Simulation summary

ferroelectric orthorhombic hafnium dioxide, native O interstitial (O_i), charge 0, at a 3-fold site of O, C1 symmetry, local vibrational mode: the only one, mainly a stretch of O-O by r2SCAN => mode kinetic energy fraction on the defect O 0.54, fraction of the mode's kinetic energy on one O atom 1.45 Å from the defect O atom 0.44
wurtzite gallium(III) nitride, defect pair of a S-for-N substitution and a Fe-for-Ga substitution (SN–FeGa), charge 0, Cs symmetry, local vibrational mode: the highest of 3, mainly a stretch of Ga-S, in a phonon gap by r2SCAN => mode kinetic energy fraction on the defect S 0.75, squared amplitude of the normalized mass-weighted eigenvector on a Ga atom 2.23 Å from the defect S 0.18, squared amplitude of the normalized mass-weighted eigenvector on a Fe atom 2.25 Å from the defect S 0.03, angle between the c axis and the displacement of the defect S atom 63 degrees
4H-SiC in P63mc, Mg on Si's site next to vanadium (V, which isn't a vacancy) on Si's site, 4H polytype, charge +1, Cs symmetry, local vibrational mode: the 3rd highest of 4, mostly of atoms other than the defect's Mg, in a phonon gap by r2SCAN => squared amplitude of the normalized mass-weighted eigenvector on a C atom 2.15 Å from the defect Mg 0.35, higher of the kinetic energy distribution (KED) fractions for the 2 carbon atoms 2.11 Å from the defect's magnesium 0.13, kinetic energy fraction of the mode localized on a C atom near the defect 0.08, mode KE fraction on one C at 2.11 Å from defect Mg (lower of 2 values) 0.05, squared amplitude of the normalized mass-weighted eigenvector on a C atom 2.09 Å from the defect Mg 0.03
hexagonal lanthanum(III) oxide, defect pair of a Si-for-La substitution and a F-for-O substitution (SiLa–FO), charge +2, at a 6-fold site of O, Cs symmetry, local vibrational mode: the 3rd highest of 4, mostly of atoms other than the defect's Si and F by r2SCAN => fractional contribution to the kinetic energy of the mode from one oxygen atom located 1.68 Å from the defect silicon 0.44, KE(O)/KE(mode) for O at 1.65 Å from defect Si (maximum over 3 such atoms) 0.17, KE(O)/KE(mode) for O at 1.65 Å from defect Si (2nd highest ratio of 3 such atoms) 0.17, fractional contribution to the mode's kinetic energy from the 3rd largest contributor of 3 oxygen atoms 1.65 Å from the defect's silicon 0.17, mode kinetic energy fraction on the defect Si 0.04